ordered CaSe$_{0.75}$S$_{0.25}$ (#123), holes | r²SCAN with spin–orbit coupling | maximum S²σ/τ at 300 K 5.6 ×10¹⁰ W/(m K² s) | maximum S²σ/τ at 600 K 14 ×10¹⁰ W/(m K² s) | maximum S²σ/τ at 900 K 23 ×10¹⁰ W/(m K² s)
CuP$_{10}$ (#2), holes | r²SCAN with spin–orbit coupling (remark: The undoped crystal's own electrons and holes change the coefficient by 10 μV/K or more up to 10¹⁸ per cm³ at 900 K, and the second set's often at heavier doping and lower temperature too. Those values hang on the gap, and on giving electrons and holes the same relaxation time. r2SCAN usually makes a gap too narrow. HSE06 gives these bands a gap of 1.67 eV) | maximum S²σ/τ at 300 K 11 ×10¹⁰ W/(m K² s) | maximum S²σ/τ at 600 K 14 ×10¹⁰ W/(m K² s) | maximum S²σ/τ at 900 K 15 ×10¹⁰ W/(m K² s)
ordered Mg$_{0.25}$Hg$_{0.75}$Se (#215), holes | HSE06 with spin–orbit coupling | maximum S²σ/τ at 300 K 6.8 ×10¹⁰ W/(m K² s) | maximum S²σ/τ at 600 K 27 ×10¹⁰ W/(m K² s) | maximum S²σ/τ at 900 K 53 ×10¹⁰ W/(m K² s)
SrZnCl$_4$ (#88), free carriers (electrons) | HSE06 with spin–orbit coupling | maximum S²σ/τ at 300 K 11 ×10¹⁰ W/(m K² s) | maximum S²σ/τ at 600 K 28 ×10¹⁰ W/(m K² s) | maximum S²σ/τ at 900 K 38 ×10¹⁰ W/(m K² s)